Sn2S3, v_{Sn} (q = 0) center (6-fold site) in a sheet, 30-site supercell, μ_S at the S-rich limit / HSE06 / ΔE_f: 1.1 eV
Sb6S4Se2Te3 in Cm, 2D form, 2-layer-thick film / HLE17 / electron effective mass: 0.18 m_0
IrAl3 in P6_3/mmc, Pt_{Ir} center, Pt doping level: 25% / LAK / density of states N(E) averaged over approximately E_F ± 0.4 eV: 0.145 states/eV per atom
HfZrCN in P3m1 / optB88-vdW / density of states N(E) averaged over approximately E_F ± 0.2 eV: 0.237 states/eV per atom
Sc2Rh5P2 in P4/mmm, v_{P} (q = 0) center, relative to the pure elements, supercell of 36 atoms / r2SCAN / ΔE_f: 3.5 eV
HgZnSeTe in Pmn2_1, (0 1 0) facet, 8.7 Å thin film / r2SCAN / E_vac − E_VBM: 5.2 eV
Sr4In2Ga, (10-11)-oriented film, thickness ≈ 14 Å, indices referred to the ordered cell, Ba substituted for the outermost Sr / HSE06 / computed band-gap energy: 0.0 eV
Y3Cu2Au in P4/mmm / PET-MAD-S 1.6 (machine-learned potential) / isotropic shear modulus μ (Hill approximation): 32.27 GPa / aggregate Young's modulus Y (VRH): 84.52 GPa / C11: 117.6 GPa / C12: 51.34 GPa / C13: 52.90 GPa / C33: 116.5 GPa
SiO2 in C2/c, Cu_{Si} center (site 1 of 2), 1 in every 12 substituted / PBEsol / net μ_spin per cell: 3 Bohr magnetons / maximum site-projected spin moment: 1.053 Bohr magnetons
Mn4Cr3Ru in Pmmm / AM05 (remark: doubtful) / density of states N(E) averaged over approximately E_F ± 0.4 eV: 1.358 states/eV per atom / spin polarisation near the Fermi level: 9.91 % / maximum site-projected spin moment: 2.032 Bohr magnetons
GeBi4Te7 in P-3m1, Pt_{Bi} center (site 2 of 2), 1 in every 12 substituted / r2SCAN+rVV10 / a: 4.330 Å / c lattice constant: 24.22 Å / average distance from the dopant site to its 6 nearest neighbors: 2.772 Å / relative change in volume per atom: -2.138 %
AgCrTiS4 in I2_12_12_1, Ag_{Cr} (q = 0) center, supercell size: 28 atoms / r2SCAN (remark: doubtful: the moment doesn't fit the electron count, so bands are partly filled on this k-mesh) / net μ_spin per cell: 8.513 Bohr magnetons / maximum site-projected spin moment: 2.885 Bohr magnetons
Sc3O in R-3c, (10-10) surface, 6.4 Å film / PBEsol / density of states N(E) averaged over approximately E_F ± 0.2 eV: 1.181 states/eV per atom
Sc2V2O7 in C2/m, (0 1 0) facet, 8.9 Å thin film / HSE06 / average nearest-neighbor distance ⟨d_NN⟩: 1.827 Å / distance between the top and bottom atomic planes of the slab: 7.685 Å / separation of the closest pair of atoms: 1.730 Å
Cu2SnSSe2 in Cmc2_1, (1 1 0) facet, 5.9 Å thin film / r2SCAN+D3(BJ)-ATM / specific surface energy: 0.5 J/m2
Co2AlSi in P21 / r2SCAN / total magnetic moment per atom: 0.3 μB per atom